First-principles data

Formula	Theory	Remark	Result	observed
GaPt on a-Al2O3	r2SCAN meta-GGA	a learned potential made the glass; this method failed a lab check: effective work function on HfO₂	EWF 4.330 eV	-
YH2/Si(110) interface	r2SCAN with HSE06 band edges	this method failed its lab check	electron injection barrier 0.44 eV; hole injection barrier 0.68 eV	-
AlF3(11−20) with a Ni(001) overlayer	r2SCAN+rVV10	this method failed a lab check: a work of adhesion's change between two substrates	reversible work per unit area to separate the interface into two free surfaces 0.50 J/m²; W_ad (capped at 2γ_metal) 0.50 J/m²; wetting angle θ 146 deg	-
BaCl2(101) (Pnma)/ZrO2(110) (P21/c) interface	r2SCAN+rVV10	-	work per unit area to separate the interface into two free surfaces 0.87 J/m²; shortest distance across the interface 2.53 angstrom; interface dipole Δ 0.47 eV	-
ZnTe(110) (F-43m)/CuAlTe2(110) (I-42d)	r2SCAN+rVV10	this method missed its lab check	conduction band offset ΔE_c (positive if lower in CuAlTe2) -0.37 eV	-
V3Si/Si(111) interface, with interfacial Pt	r2SCAN meta-GGA	-	interfacial energy γ 0.18 J/m²	-
LaScO3/LaInO3, strained to LaScO3 (001)	a dielectric-dependent hybrid + SOC	this method failed a lab check: barrier for electrons	conduction band offset ΔE_c (positive if lower in LaScO3) -1.093 eV	-
PdIn/c-BN(001) interface	r2SCAN with HSE06 band edges	this method failed its lab check	electron injection barrier 2.94 eV; hole injection barrier 2.84 eV	-
Co2Si on BeTe(001)	r2SCAN meta-GGA	-	interfacial energy γ 1.80 J/m²	-
Ga2Te5(100) (I4/m)/Nd2O2Te(101) (I4/mmm)	r2SCAN+rVV10 with HSE06 band edges	4f levels left out	valence band offset ΔE_v (positive if lower in Nd2O2Te) -1.35 eV; conduction band offset ΔE_c (positive if lower in Nd2O2Te) -2.02 eV	-
I41/amd TiO2(112) on Pnma Sb2S3(100)	r2SCAN+rVV10	-	work per unit area to separate the interface into two free surfaces 0.24 J/m²; shortest distance across the interface 2.52 angstrom; interface dipole Δ 0.38 eV	-
Ge/Hg0.1875Zn0.5625Mg0.25S, strained to Ge (110)	HSE06 + SOC	this method failed a lab check: barrier for electrons	conduction band offset ΔE_c (positive if lower in Ge) -0.278 eV	-
TiC(100) (Fm-3m)/TaN(11-20) (P-62m) interface	r2SCAN+rVV10	-	shortest distance across the interface 1.48 angstrom	-
RuO2(100) (P42/mnm)/SrNb4O6(001) (P4/mmm) interface	r2SCAN+rVV10	-	work per unit area to separate the interface into two free surfaces 1.95 J/m²; shortest distance across the interface 2.26 angstrom; contact potential difference Φ(RuO2) − Φ(SrNb4O6) 3.91 eV	-
Pnma IrGe(101) on P63/mmc InSe(0001)	r2SCAN+rVV10	this method failed a lab check: work of separation	work per unit area to separate the interface into two free surfaces 0.38 J/m²	-
Bi2O3(010) (P21/c)/Te(10-10) (P3121)	r2SCAN+rVV10 with HSE06 band edges	-	valence band offset ΔE_v (positive if lower in Te) -1.58 eV	-
CrPt3/4H-SiC(0001) interface	r2SCAN with HSE06 band edges	this method failed its lab check	electron injection barrier 2.02 eV; hole injection barrier 1.12 eV	-
1L InSe contacted by W(111)	r2SCAN+rVV10	the sheet didn't stay whole	rigid work of separation 3.609 J/m²; equilibrium interlayer distance d_eq 1.695 angstrom; contact work function 4.222 eV; vacuum level shift on adding the 2D layer 0.943 eV	-
PbSe(100) (Fm-3m)/GdInO3(10-10) (P63cm) interface	r2SCAN+rVV10	-	work per unit area to separate the interface into two free surfaces 1.20 J/m²; shortest distance across the interface 2.34 angstrom; interface dipole Δ 0.87 eV	-
VP/3C-SiC(001) interface	r2SCAN with HSE06 band edges	this method failed its lab check	electron injection barrier 0.61 eV; hole injection barrier 1.61 eV	-
Nb3IrSe8 in bilayer form	r2SCAN+rVV10	-	out-of-plane interlayer force constant per unit area 59.1 GPa/nm; interfacial shear stiffness 20.9 GPa/nm; vertical gap between the layers' outermost atomic centres 2.732 angstrom	-
TiGe2(010) (Fddd)/Mo(111) (Im-3m) interface	r2SCAN+rVV10	-	work per unit area to separate the interface into two free surfaces 3.90 J/m²; shortest distance across the interface 2.45 angstrom; contact potential difference Φ(TiGe2) − Φ(Mo) 0.63 eV	-
a-SiO2/largely crystalline HfO2 with a layer of (Yb,Mg)O_x, Yb:Mg = 75:25	r2SCAN with HSE06's opening	a learned potential made the glass; 4f levels left out	computed slab bandgap 4.974 eV	-
Pb2OClF(010) (Cmme)/Sb2AsS2(20-1) (C2/m) interface	r2SCAN+rVV10	-	work per unit area to separate the interface into two free surfaces 0.25 J/m²; shortest distance across the interface 3.10 angstrom; interface dipole Δ -0.08 eV	-
Ti4P3/AlN(10-10) interface	r2SCAN with HSE06 band edges	this method failed its lab check	electron injection barrier 2.31 eV; hole injection barrier 3.30 eV	-
Fe on Ge(111)	r2SCAN with HSE06 band edges	-	electron injection barrier 0.58 eV; hole injection barrier 0.07 eV	Fe on Ge: Schottky barrier for electrons 0.42 eV (300 K, n-type)
Te3SeO8(001) (P-1)/Cu2CdSiS4(010) (Pmn21)	r2SCAN+rVV10 with HSE06 band edges	-	valence band offset ΔE_v (positive if lower in Cu2CdSiS4) -1.68 eV; conduction band offset ΔE_c (positive if lower in Cu2CdSiS4) -0.12 eV	-
amorphous Al2Zn2O5 on GaN	r2SCAN with hybrid band edges	a learned potential made the glass; this method failed a lab check: barrier for electrons	conduction band offset ΔE_c (positive if lower in GaN) 0.974 eV	-
crystalline Mo3WN4 on a-ZrO2, with 7 O/nm² at the interface	r2SCAN with HSE06 band edges	a learned potential made the glass; doubtful	hole injection barrier 2.824 eV	-
I4/mmm SnF4(001) on I-42d CuAlTe2(110)	r2SCAN+rVV10 with HSE06 band edges	-	valence band offset ΔE_v (positive if lower in CuAlTe2) -4.76 eV; conduction band offset ΔE_c (positive if lower in CuAlTe2) -1.33 eV	-
Ag2ZnSnS4(001) (I-42m) with a Ta4AlC3(0001) (P63/mmc) overlayer	r2SCAN+rVV10 with HSE06 band edges	this method failed a lab check: a barrier's change between two metals on one substrate	electron injection barrier -0.01 eV; hole injection barrier 1.34 eV	-
Co(0001) on NaCl(110) (rock salt structure)	r2SCAN+rVV10	this method failed a lab check: a work of adhesion's change between two substrates	reversible work per unit area to separate the interface into two free surfaces 0.62 J/m²; W_ad (capped at 2γ_metal) 0.62 J/m²; wetting angle θ 139 deg	-